Relaxed structures from a DFT study of interstitial B near the interface of amorphous Al2O3 on amorphous InGaZn4O7

They can include metastable forms and reference structures, such as a clean host or a free molecule. Learned potentials proposed many of the starting structures, and made any amorphous part.

A periodic cell (Al52BGa11In11O155Zn44, charge +1), relaxed in HSE06:
274
Lattice="11 0 0 0 11 0 0 0 25.5228" pbc="T T T"
Al 3.649 1.347 0.018
Zn 3.606 4.388 0.034
Zn 0.577 1.343 0.151
O 5.541 3.884 0.159
O 8.59 7.773 0.18
Al 10.726 4.591 0.301
Zn 2.328 6.928 0.257
Zn 5.113 8.649 0.338
Zn 10.555 7.906 0.406
Ga 6.674 0.515 0.497
In 7.602 5.843 0.645
O 7.041 9.749 0.562
O 3.222 8.828 0.747
Zn 8.621 2.336 1.4
O 3.004 5.616 1.413
O 6.012 7.212 1.41
O 3.964 1.845 1.689
O 10.426 1.56 1.783
O 7.745 4.004 2.043
O 6.875 1.368 2.112
O 10.874 4.475 2.077
O 0.823 7.609 2.096
In 7.719 8.457 2.099
In 5.709 3.195 2.247
Zn 4.461 6.538 2.361
Zn 1.341 5.719 2.509
Zn 2.331 8.881 2.538
O 8.652 6.596 2.568
Zn 10.622 10.898 2.729
Ga 3.031 0.95 3.019
O 9.483 9.351 2.961
O 1.634 10.675 2.986
Zn 0.291 2.809 3.122
O 4.823 4.866 3.285
Zn 10.409 7.649 3.488
O 3.743 7.911 3.603
O 6.903 9.565 3.636
In 8.844 4.826 3.655
Zn 6.257 0.65 3.848
O 2.129 2.42 3.765
O 4.349 0.003 3.872
O 5.501 2.541 4.342
O 1.87 5.449 4.416
Zn 5.222 8.955 4.421
O 10.123 3.402 4.638
In 3.364 3.855 4.578
Ga 8.579 9.983 4.597
O 10.203 0.149 4.75
Zn 5.681 5.685 4.817
O 0.84 8.384 4.843
Zn 2.516 7.292 5.008
Zn 1 10.339 4.966
O 9.839 6.324 5.056
O 7.491 4.994 5.31
O 7.601 0.396 5.366
O 6.249 7.332 5.559
In 0.281 4.829 5.698
Zn 4.16 0.399 5.766
O 8.807 8.63 5.85
Zn 9.3 1.489 5.934
Ga 8.024 6.848 5.948
O 4.521 4.634 6.068
O 2.281 0.139 6.166
In 6.327 3.213 6.178
O 5.022 9.673 6.235
In 10.667 7.986 6.545
O 1.636 3.503 6.611
O 3.1 7.658 6.813
Zn 6.555 10.761 6.907
O 5.27 1.431 7.024
Zn 1.355 1.57 6.964
Zn 5.105 7.958 7.123
O 8.07 2.45 7.153
O 0.362 6.152 7.389
Zn 2.619 9.535 7.418
O 10.551 1.38 7.585
O 0.667 9.301 7.7
O 8.445 6.867 7.825
Zn 4.471 5.049 7.977
O 6.041 3.974 8.214
Zn 2.086 6.74 8.175
Zn 9.542 2.825 8.518
Ga 1.742 3.724 8.455
Zn 4.13 1.201 8.59
O 5.393 6.738 8.612
O 6.79 9.89 8.579
Zn 10.897 10.775 8.647
Zn 6.825 2.267 8.744
Zn 7.035 5.605 8.813
O 2.387 2.045 8.868
Zn 10.04 5.751 8.928
O 3.662 10.323 8.87
O 2.858 5.026 9.051
In 8.075 8.449 9.227
O 0.126 3.931 9.275
O 8.546 4.505 9.305
O 9.361 10.044 9.703
O 2.42 7.636 9.812
O 5.588 1.354 9.972
O 8.377 2.009 10.126
Zn 5.502 10.08 10.075
Zn 4.617 7.58 10.225
O 10.493 6.984 10.341
O 1.006 10.908 10.297
In 2.715 9.609 10.626
Ga 8.303 0.251 10.701
O 7.49 7.265 10.806
In 2.075 1.579 10.974
Ga 8.216 3.728 10.985
Zn 3.113 4.814 11.144
Ga 1.163 7.104 11.089
Zn 0.152 4.259 11.237
Zn 10.642 9.776 11.299
Ga 5.338 2.434 11.435
O 3.593 3.023 11.415
O 6.464 3.935 11.502
O 7.008 10.236 11.502
O 3.937 6.401 11.672
O 3.452 0.185 11.818
O 9.422 4.804 11.831
Zn 9.124 6.9 11.91
O 1.279 8.733 11.919
O 0.558 2.532 12.003
O 1.411 5.516 12.073
O 9.489 0.282 12.153
Zn 6.4 8.291 12.164
O 9.632 8.685 12.664
Ga 10.168 1.752 12.968
Zn 6.52 5.282 13
B 4.152 6.873 12.957
O 5.604 1.604 13.136
O 8.606 2.726 13.237
Zn 8.291 9.986 13.231
O 5.462 6.859 13.318
Al 4.133 0.442 13.408
Zn 0.321 8.657 13.638
O 8.184 6.167 13.724
O 3.15 7.406 13.721
Zn 9.344 4.627 13.814
Al 1.439 5.501 14.044
O 7.013 8.716 14.112
Zn 4.376 3.119 14.225
O 2.833 4.362 14.232
O 0.287 6.861 14.217
O 0.185 1.213 14.34
O 3.187 1.557 14.27
Ga 7.161 2.196 14.291
Zn 1.585 2.604 14.27
O 4.458 9.93 14.322
O 6.282 3.946 14.445
O 0.099 4.17 14.412
O 7.347 0.124 14.643
Al 3.108 8.789 14.85
O 1.542 9.691 14.759
Al 7.795 7.37 14.991
Al 6.041 9.913 15.213
Al 0.547 10.991 15.502
O 9.247 7.889 15.901
O 9.84 10.474 15.925
O 8.037 2.047 15.982
O 1.47 5.659 16.011
O 4.365 5.7 16.032
Al 0.003 6.896 15.964
Al 8.328 0.352 16.131
Al 5.963 4.84 16.072
O 4.663 3.25 16.24
Al 3.062 4.413 16.176
O 6.862 6.489 16.192
O 1.717 3.156 16.281
Al 0.186 4.207 16.257
O 3.268 8.257 16.516
O 5.486 0.255 16.565
O 10.02 5.591 16.592
O 6.466 8.982 16.669
O 1.017 0.515 17.03
O 0.467 8.3 17.014
Al 9.873 9.08 17.016
O 7.413 4.291 17.051
Al 4.968 1.822 17.221
O 10.17 3.168 17.251
Al 3.65 6.494 17.48
Al 1.717 1.962 17.565
Al 8.118 2.755 17.616
Al 8.595 5.461 17.592
Al 6.496 7.522 17.771
Al 2.05 8.659 17.766
O 7.873 10.946 17.786
O 3.391 1.516 17.983
O 3.136 4.773 17.958
Al 6.188 10.284 17.973
O 6.315 2.398 18.289
O 5.143 6.567 18.45
O 7.837 6.686 18.605
O 2.512 7.227 18.625
O 9.632 9.464 18.713
O 2.331 10.018 18.821
O 9.025 1.912 18.962
O 1.255 2.927 18.974
Al 10.371 3.16 19.071
O 9.159 4.573 19.121
O 6.011 8.853 19.05
O 5.203 0.181 19.321
Al 9.07 0.168 19.259
Al 3.434 0.318 19.266
Al 2.597 4.19 19.509
Al 5.828 3.147 19.779
O 1.198 5.307 20.047
O 4.036 3.139 20.132
O 6.52 4.739 20.111
Al 5.263 5.97 20.105
Al 10.093 8.503 20.095
Al 8.223 5.66 20.181
O 0.813 8.413 20.181
O 10.772 0.271 20.286
Al 2.092 6.975 20.323
Al 1.27 10.14 20.421
O 9.422 6.994 20.491
O 3.637 5.606 20.64
Al 5.106 8.678 20.564
O 7.86 10.884 20.563
O 2.541 0.393 20.792
Al 6.199 0.382 20.865
O 10.606 3.07 20.925
O 3.382 8.354 20.975
O 5.987 2.098 21.19
O 5.918 7.204 21.201
Al 0.631 4.405 21.42
O 5.369 10.025 21.643
Al 10.813 1.471 21.658
O 9.573 9.205 21.653
Al 4.332 2.644 21.864
O 2.237 3.797 22.042
O 8.399 5.585 22.044
O 1.886 6.641 22.125
Al 9.074 7.32 22.203
Al 8.486 10.526 22.233
O 1.019 10.076 22.376
O 9.308 1.171 22.536
Al 3.335 5.355 22.507
Al 2.41 0.327 22.578
Al 3.029 8.088 22.73
O 4.016 1.164 22.78
O 4.759 4.1 22.829
O 1.137 1.635 22.91
O 10.825 4.847 22.95
O 6.906 0.338 22.992
O 7.684 7.952 23.024
Al 6.024 7.242 23.088
O 4.259 6.847 23.164
Al 8.996 4.606 23.336
O 10.478 7.514 23.282
O 7.6 3.404 23.4
Al 10.673 9.325 23.37
Al 5.123 10.584 23.372
Al 7.95 1.686 23.545
O 3.321 9.857 23.479
Al 0.853 6.373 23.628
Al 1.695 3.276 23.753
O 9.024 9.971 23.897
Al 6.085 4.233 24.005
O 2.33 5.115 24.089
O 5.802 8.891 24.077
O 6.565 5.897 24.227
O 1.968 7.893 24.181
Al 7.752 8.917 24.55
O 3.047 2.743 24.757
Al 2.153 9.58 24.977
O 5.084 0.419 25.076
O 0.422 3.17 25.057
O 9.11 4.761 25.115
O 0.338 9.547 25.087
O 8.035 1.499 25.27
O 0.394 6.16 25.402
O 2.204 0.326 25.481

A periodic cell (Al52BGa11In11O155Zn44, charge +2, net moment 1 μB), relaxed in HSE06:
274
Lattice="11 0 0 0 11 0 0 0 25.5228" pbc="T T T"
Zn 3.599 4.391 0.043
O 5.54 3.894 0.144
Zn 0.585 1.352 0.153
O 8.596 7.78 0.177
Al 10.72 4.599 0.322
Zn 2.307 6.951 0.301
Zn 10.551 7.913 0.437
Zn 5.116 8.659 0.352
Ga 6.679 0.51 0.476
O 7.038 9.744 0.571
In 7.599 5.846 0.657
O 3.223 8.838 0.756
Zn 8.642 2.321 1.378
O 3.004 5.613 1.422
O 6.018 7.227 1.404
O 3.981 1.872 1.648
O 10.443 1.556 1.781
O 7.775 3.983 2.029
O 6.894 1.361 2.086
O 10.871 4.482 2.105
O 0.851 7.616 2.113
In 7.737 8.455 2.114
In 5.745 3.193 2.221
Zn 4.479 6.53 2.349
Zn 1.353 5.719 2.54
O 8.633 6.584 2.546
Zn 2.373 8.877 2.568
Zn 10.655 10.893 2.719
Ga 3.061 0.964 2.967
O 9.52 9.342 2.982
O 1.668 10.684 2.968
Zn 0.316 2.795 3.133
O 4.901 4.872 3.26
Zn 10.488 7.681 3.539
In 8.912 4.819 3.616
O 3.782 7.896 3.614
O 6.945 9.556 3.675
Zn 6.307 0.614 3.796
O 2.164 2.416 3.757
O 4.376 10.991 3.802
O 5.509 2.496 4.322
O 1.921 5.468 4.433
Zn 5.229 8.969 4.42
In 3.418 3.874 4.52
Ga 8.652 9.993 4.618
O 10.166 3.383 4.668
O 10.278 0.162 4.753
Zn 5.761 5.747 4.786
O 0.954 8.434 4.889
Zn 1.103 10.399 4.941
O 9.902 6.353 5.019
Zn 2.612 7.286 5.075
O 7.659 0.423 5.338
O 7.556 5.003 5.271
O 6.35 7.369 5.604
Zn 4.204 0.518 5.66
In 0.331 4.848 5.713
Zn 9.383 1.559 5.872
Ga 8.142 6.865 5.906
O 8.918 8.671 5.909
O 4.61 4.648 5.981
In 6.413 3.221 6.088
O 2.353 0.182 6.209
O 4.93 9.724 6.208
O 1.681 3.523 6.647
In 10.8 8.076 6.595
Zn 6.561 10.749 6.792
Zn 1.368 1.626 6.925
O 3.249 7.658 6.876
O 5.332 1.421 7.018
O 8.158 2.478 7.123
Zn 5.3 8.053 7.2
O 0.433 6.21 7.399
Zn 2.843 9.566 7.356
O 10.604 1.343 7.607
Zn 4.527 5.057 7.848
O 8.522 6.815 7.806
O 0.889 9.234 7.881
O 6.103 3.978 8.111
Zn 2.167 6.801 8.21
O 6.671 9.586 8.34
Zn 4.119 1.275 8.509
Zn 9.644 2.818 8.505
Ga 1.86 3.788 8.489
Zn 7.146 5.532 8.622
O 5.518 6.701 8.648
Zn 6.917 2.315 8.673
Zn -0.001 10.755 8.65
O 2.434 2.07 8.922
O 2.975 5.123 8.932
Zn 10.132 5.741 8.877
O 3.81 10.272 9.016
In 8.127 8.409 9.154
O 0.231 3.949 9.323
O 8.636 4.493 9.295
O 9.358 10.05 9.693
Zn 5.626 10.427 9.774
O 5.608 1.484 9.884
O 2.621 7.521 10.018
O 8.442 2.016 10.142
Zn 4.535 6.931 10.228
O 10.532 6.959 10.353
O 1.02 10.922 10.369
Ga 8.353 0.272 10.726
In 2.722 9.599 10.681
O 7.492 7.384 10.847
In 2.106 1.619 10.987
Ga 8.273 3.747 10.96
Ga 1.173 7.069 11.114
Zn 0.216 4.277 11.251
Zn 10.631 9.759 11.286
O 6.879 10.342 11.267
Ga 5.373 2.458 11.418
O 3.642 3.054 11.501
O 6.519 3.926 11.477
O 3.497 0.203 11.789
O 4.559 8.382 11.762
O 9.466 4.827 11.855
Zn 9.106 6.883 11.868
O 1.25 8.711 11.925
O 0.587 2.55 12.082
Zn 6.559 8.574 12.069
O 9.447 0.246 12.227
O 1.467 5.559 12.201
Zn 3.259 4.723 12.267
O 4.632 6.132 12.277
B 4.149 7.416 12.679
O 9.61 8.659 12.694
Zn 6.402 5.285 12.918
Ga 10.146 1.761 12.97
O 5.642 1.597 13.143
O 8.585 2.739 13.239
Al 4.15 0.465 13.378
Zn 8.448 9.934 13.476
Zn 0.326 8.663 13.649
O 8.002 6.146 13.69
O 3.325 7.596 13.708
Zn 9.237 4.634 13.815
O 6.827 8.611 14.046
Al 1.284 5.454 14.132
O 3.163 1.564 14.228
O 2.752 4.342 14.194
Ga 7.131 2.247 14.274
Zn 1.528 2.546 14.289
Zn 4.379 3.043 14.335
O 0.254 6.885 14.261
O 0.103 1.216 14.383
O 6.192 3.985 14.429
O 4.427 10.022 14.382
O 10.986 4.169 14.457
O 7.353 0.015 14.659
O 1.496 9.737 14.766
Al 3.083 8.905 14.89
Al 7.703 7.35 14.993
Al 5.996 9.916 15.241
Al 0.474 10.994 15.539
O 9.17 7.883 15.872
O 9.773 10.453 15.916
O 7.941 2.033 15.965
O 1.423 5.625 16.021
O 4.279 5.683 16.014
Al 10.961 6.907 16.002
Al 5.907 4.852 16.093
Al 8.265 0.346 16.158
Al 3.007 4.398 16.233
O 6.718 6.51 16.157
O 1.669 3.137 16.277
O 4.625 3.246 16.288
Al 0.118 4.189 16.296
O 3.212 8.282 16.519
O 5.486 0.263 16.586
O 10.002 5.609 16.646
O 6.492 8.99 16.665
O 7.403 4.312 17.017
O 0.408 8.316 17.016
Al 9.79 9.063 17.026
O 0.944 0.525 17.058
Al 4.954 1.812 17.279
O 10.069 3.171 17.261
Al 3.608 6.493 17.49
Al 1.688 1.951 17.592
Al 8.087 2.76 17.613
Al 8.592 5.431 17.651
Al 6.452 7.52 17.77
Al 1.998 8.669 17.794
O 7.848 10.958 17.811
O 3.359 1.503 17.991
O 3.089 4.772 17.98
Al 6.173 10.291 18.003
O 6.303 2.433 18.297
O 5.112 6.537 18.433
O 7.806 6.689 18.579
O 2.468 7.224 18.62
O 9.589 9.463 18.716
O 2.311 10.03 18.827
O 8.983 1.915 18.977
O 1.204 2.946 18.961
O 5.934 8.843 19.027
Al 10.325 3.152 19.105
O 9.124 4.571 19.163
O 5.199 0.211 19.33
Al 9.054 0.173 19.286
Al 3.422 0.317 19.295
Al 2.572 4.202 19.551
Al 5.815 3.156 19.804
O 4.018 3.136 20.131
O 6.499 4.754 20.117
O 1.161 5.317 20.056
Al 5.233 5.974 20.109
Al 10.066 8.512 20.1
Al 8.184 5.673 20.216
O 0.788 8.422 20.159
O 10.751 0.279 20.282
Al 2.06 6.981 20.332
Al 1.246 10.147 20.44
O 9.375 7.011 20.486
O 3.605 5.607 20.63
Al 5.071 8.678 20.572
O 7.837 10.864 20.567
O 2.517 0.401 20.804
Al 6.192 0.393 20.915
O 10.588 3.07 20.938
O 3.35 8.353 20.969
O 5.973 2.114 21.206
O 5.903 7.21 21.187
Al 0.605 4.414 21.434
O 5.334 10.025 21.638
Al 10.799 1.469 21.672
O 9.57 9.21 21.657
Al 4.306 2.652 21.878
O 2.223 3.803 22.026
O 8.393 5.597 22.059
O 1.867 6.65 22.13
Al 9.065 7.331 22.213
Al 8.473 10.515 22.241
O 0.997 10.085 22.377
O 9.286 1.167 22.523
Al 3.319 5.363 22.514
Al 2.391 0.333 22.597
Al 3.01 8.09 22.738
O 4.001 1.165 22.781
O 4.748 4.118 22.816
O 1.12 1.646 22.916
O 6.885 0.343 22.959
O 10.813 4.848 22.963
O 7.669 7.975 23.013
O 4.249 6.854 23.147
Al 6.013 7.253 23.092
O 10.472 7.519 23.285
O 7.59 3.415 23.391
Al 8.987 4.614 23.353
Al 10.664 9.329 23.392
Al 5.103 10.569 23.377
Al 7.931 1.696 23.526
O 3.304 9.854 23.474
Al 0.848 6.379 23.649
Al 1.68 3.295 23.757
O 9.013 9.977 23.903
Al 6.077 4.25 23.997
O 2.314 5.119 24.083
O 5.789 8.896 24.078
O 6.564 5.911 24.218
O 1.964 7.89 24.197
Al 7.749 8.914 24.561
O 3.052 2.759 24.728
Al 2.151 9.582 24.99
O 5.087 0.418 25.059
O 0.427 3.184 25.076
O 9.107 4.764 25.124
O 0.336 9.552 25.099
O 8.034 1.494 25.244
O 0.387 6.168 25.42
O 2.212 0.339 25.452
Al 3.658 1.363 25.506
